Simulation summary

SrTi2Ir3 (P4/mmm) by SevenNet-l3i5 (machine-learned potential) => modulus of rigidity (Hill average) 33.07 GPa, Hill-averaged Young's modulus 91.70 GPa, second-order elastic constant C11 156.9 GPa, second-order elastic constant C12 119.9 GPa, second-order elastic constant C13 110.2 GPa, second-order elastic constant C33 231.4 GPa
Ga7P5Sb2 (R3m) by DFT-PBEsol => modulus of rigidity (Hill average) 40.72 GPa, Hill-averaged Young's modulus 102.5 GPa, second-order elastic constant C11 128.4 GPa, second-order elastic constant C12 45.63 GPa, second-order elastic constant C13 34.98 GPa, second-order elastic constant C33 147.6 GPa
Sr3SbBr3 (Pm-3m) by PET-OMAD-S+D3(BJ) (machine-learned potential) => modulus of rigidity (Hill average) 17.94 GPa, Hill-averaged Young's modulus 45.22 GPa, second-order elastic constant C11 81.74 GPa, second-order elastic constant C12 6.22 GPa, second-order elastic constant C44 10.34 GPa, Poisson's ratio (Voigt–Reuss–Hill average) 0.260
In4Al2PN5 (P3m1) by PET-MAD-S 1.6 (machine-learned potential) => modulus of rigidity (Hill average) 54.74 GPa, Hill-averaged Young's modulus 144.4 GPa, second-order elastic constant C11 192.7 GPa, second-order elastic constant C12 95.98 GPa, second-order elastic constant C13 89.54 GPa, second-order elastic constant C33 271.3 GPa
FeSi-type PdGa by DFT-PBEsol => modulus of rigidity (Hill average) 62.09 GPa, Hill-averaged Young's modulus 164.6 GPa, second-order elastic constant C11 238.2 GPa, second-order elastic constant C12 116.3 GPa, second-order elastic constant C44 62.83 GPa, Poisson's ratio (Voigt–Reuss–Hill average) 0.325
Ag2AlGaO4 (P-6m2), (2+2) SL by PET-OMAD-S+D3(BJ) (machine-learned potential) => modulus of rigidity (Hill average) 52.87 GPa, Hill-averaged Young's modulus 143.4 GPa, Poisson's ratio (Voigt–Reuss–Hill average) 0.356
HfNi6Ge (P-6m2) by MACE-MPA-0 (machine-learned potential) => modulus of rigidity (Hill average) 54.71 GPa, Hill-averaged Young's modulus 148.3 GPa, second-order elastic constant C11 260.1 GPa, second-order elastic constant C12 138.4 GPa, second-order elastic constant C13 118.8 GPa, second-order elastic constant C33 264.8 GPa
copper gallium sulfide (Cc) by DFT-PBEsol (remark: doubtful: it relaxed to a cell whose proportions differ from the given one's by over 8%) => modulus of rigidity (Hill average) 38.07 GPa, Hill-averaged Young's modulus 99.77 GPa, Poisson's ratio (Voigt–Reuss–Hill average) 0.310, isotropic aggregate VP 5.559 km/s, transverse acoustic velocity vT in polycrystalline form 2.915 km/s
K2Be2PAs (P-6m2) by PET-OMat-S (machine-learned potential) => modulus of rigidity (Hill average) 30.23 GPa, Hill-averaged Young's modulus 72.94 GPa, second-order elastic constant C11 120.3 GPa, second-order elastic constant C12 28.54 GPa, second-order elastic constant C13 8.63 GPa, second-order elastic constant C33 64.31 GPa
AgAsSe (Pnma) by DFT-PBEsol => modulus of rigidity (Hill average) 11.13 GPa, Hill-averaged Young's modulus 31.23 GPa, Poisson's ratio (Voigt–Reuss–Hill average) 0.403, isotropic aggregate VP 3.430 km/s, transverse acoustic velocity vT in polycrystalline form 1.383 km/s, Debye temperature derived from elastic moduli 159.7 K
YCuHfS4 (Imma) by DFT-PBEsol => modulus of rigidity (Hill average) 34.22 GPa, Hill-averaged Young's modulus 90.02 GPa, Poisson's ratio (Voigt–Reuss–Hill average) 0.316, isotropic aggregate VP 4.919 km/s, transverse acoustic velocity vT in polycrystalline form 2.554 km/s, Debye temperature derived from elastic moduli 309.6 K
YAgSeS (Cm) by PET-OMAD-S (machine-learned potential) => modulus of rigidity (Hill average) 19.85 GPa, Hill-averaged Young's modulus 52.31 GPa, highest zone-center phonon frequency of the computed cell 275.7 cm-1, ΔE_mix vs. C2/m YAgS2 and C2/m YAgSe2 8.199 meV per atom, Poisson's ratio (Voigt–Reuss–Hill average) 0.318, isotropic aggregate VP 3.705 km/s
BaLaCa2Pt (P4/mmm) by PET-OMat-S (machine-learned potential) => modulus of rigidity (Hill average) 12.81 GPa, Hill-averaged Young's modulus 33.38 GPa, second-order elastic constant C11 44.95 GPa, second-order elastic constant C12 15.19 GPa, second-order elastic constant C13 17.30 GPa, second-order elastic constant C33 69.81 GPa
RbZnP (P-6m2) by MACE-MPA-0+D3(BJ) (machine-learned potential) => modulus of rigidity (Hill average) 24.16 GPa, Hill-averaged Young's modulus 60.04 GPa, second-order elastic constant C11 104.6 GPa, second-order elastic constant C12 42.03 GPa, second-order elastic constant C13 10.80 GPa, second-order elastic constant C33 49.92 GPa
Sc5InN6 (Pmmm) by PET-OMAD-S (machine-learned potential) => modulus of rigidity (Hill average) 139.4 GPa, Hill-averaged Young's modulus 338.2 GPa, Poisson's ratio (Voigt–Reuss–Hill average) 0.213, isotropic aggregate VP 8.614 km/s, transverse acoustic velocity vT in polycrystalline form 5.202 km/s, Debye temperature derived from elastic moduli 761.2 K
YZrCu2Ga2 (P-6m2) by PET-MAD-S 1.6 (machine-learned potential) => modulus of rigidity (Hill average) 58.47 GPa, Hill-averaged Young's modulus 145.3 GPa, second-order elastic constant C11 185.1 GPa, second-order elastic constant C12 66.28 GPa, second-order elastic constant C13 55.00 GPa, second-order elastic constant C33 135.7 GPa